Computed values

the gas-phase dissociative electron attachment e⁻ + SiH3(OtBu) → SiH2(OtBu) + H⁻ was studied in PBE0-D3(BJ)//ωB97X-D3(BJ) (remark: not checked against measurements), where its thermodynamic threshold (T = 0 K) equals 3.11 eV. An O atom (bonded to 2 In and 2 Zn at 1.95 to 2.51 Å) in amorphous phase of In-Ga-Zn-O with 2:1:2 cation stoichiometry (defect-free, quenched sample 3) was studied in HSE06 on r2SCAN geometries (remark: such values missed their lab check; a learned potential made the glass), where its nuclear quadrupole coupling constant C_Q of ¹⁷O equals -3.86 MHz. Within r²SCAN, an O atom (bonded to 1 Ga and 3 Zn at 1.87 to 2.03 Å) in InGaZnO4 with an amorphous structure (defect-free, quenched sample 8) (remark: such values missed their lab check; a learned potential made the glass) is found to have a nuclear quadrupole coupling constant C_Q of ¹⁷O of -2.62 MHz and an EFG tensor asymmetry of 0.53. the gas-phase dissociative electron attachment e⁻ + ZnCl(OiPr) → Zn(OiPr) + Cl⁻ was studied in B2GP-PLYP-D3(BJ)//ωB97X-D3(BJ) (remark: not checked against measurements), where its thermodynamic threshold (T = 0 K) equals 0.91 eV. RP-phase Sr4Ti3O10 (stress-free) was studied in HSE06 on r2SCAN+rVV10 geometries (remark: not checked against measurements), where its energy relative to 3 perovskite SrTiO3 + 1 rock-salt SrO equals -260.2 meV per formula unit. the aqueous cleavage of the B-N bond of B(OH)2-NHB(NH2)2 (a cluster model of boron nitride) by H3PO4 (3 further explicit waters, etchant at 1 mol/L, associative path) was studied in LC-ωPBE-D3(BJ)/SMD//B3LYP-D4 (remark: this method missed its lab check), where its G_rel of the product complex (25 °C, reference: infinitely separated reactants) equals -29.2 kJ mol⁻¹. Within scalar-relativistic PBE0, an isolated neutral P–Ta atom pair (lowest electronic state found, relative to the separate atoms) (remark: not checked against measurements) is found to have a V(r = 0.6 Å) of 834.9 eV, a V(r = 0.7 Å) of 490.7 eV and a V(r = 0.8 Å) of 304.0 eV. Within scalar-relativistic r2SCAN, a free neutral B atom (lowest spin-unrestricted state found) is found to have a net number of unpaired spins of 1 and a highest occupied orbital energy of -4.58 eV. Within ωB97M-V//ωB97X-D3(BJ), the gas-phase dissociative electron attachment e⁻ + SeMe2 → SeMe⁻ + CH3 (remark: not checked against measurements) is found to have a thermodynamic threshold (T = 0 K) of 0.94 eV. Within GGA-PBEsol, a cobalt-on-titanium substitution (CoTi) in TiSi [Pnma] (remark: not checked against measurements; it's magnetic in only some functionals) is found to have a defect formation energy relative to the lowest-energy Co site at the Ti-rich limit where a native defect becomes spontaneous of 3.94 eV, a defect formation energy relative to the lowest-energy Co site at the Si-rich limit where a native defect becomes spontaneous of 0.00 eV and a formation energy relative to the most stable Co site, at the midpoint of the chemical potential range of 0.61 eV. Within rev-vdW-DF2, the reaction NHCH2CH2N* → NCH2CH2N* + H* on Al/Ni-terminated NiAl(110) (remark: not checked against measurements) is found to have a reaction energy for separately adsorbed reactants and products of -0.05 eV. gaseous Rh(CO)(PH3)⁺ (singlet, cation of: carbonyl(phosphine)rhodium) was studied in ωB97M-V//ωB97X-D3(BJ) (remark: a ground state's spin is unsure), where its S–T gap E_triplet − E_singlet (without ZPVE) equals 0.09 eV. Within PBE0-D3(BJ)//ωB97X-D3(BJ), gaseous TiCl2I (name: dichloroiodotitanium) (remark: not checked against measurements; probably a little low, as the bonds to iodine come out too short) is found to have an electron affinity at the fixed neutral geometry of 1.87 eV and a VDE of the anion of 2.61 eV. Within LC-ωPBE-D3(BJ)/SMD//B3LYP-D4 with no outer waters, [TiO(H2O)5]²⁺ + C2H5NO2 ⇌ [TiO(C2H5NO2)(H2O)4]²⁺ + H2O in water (ligand, in any protonation state: glycinate) (remark: not checked against measurements, and ωB97M-V/SMD's mean absolute error on binding constants is 8.1 log units) is found to have a decimal logarithm of the equilibrium constant K at 25 °C of 4.5. Within r2SCAN+rVV10, h-BN-like GaN with 8.33% La substitution on the cation sublattice, layers constrained to be planar (clamped to the wurtzite phase's (0001) plane at 0% biaxial strain, one quasi-random Ga44La4N48 cell) (remark: not checked against measurements) is found to have an a of 3.248 angstrom and a lattice constant c of 5.338 angstrom. a free-standing (111) film of 5 cation layers cut from polar orthorhombic (Pca21) ZrO2 (polar axis c, with 4 H2O taken up on each face per 46 Å² cell) was studied in r2SCAN+rVV10 (remark: the same calculation in HSE06 missed its lab check; some molecules are loosely bound and turn easily; sensitive to the arrangement of H; the k-mesh can miss a band edge), where its IE from the bulk valence band edge (P⁺ face) equals 5.18 eV and its ionisation potential from the bulk valence band maximum at the negatively polarised face equals 8.26 eV.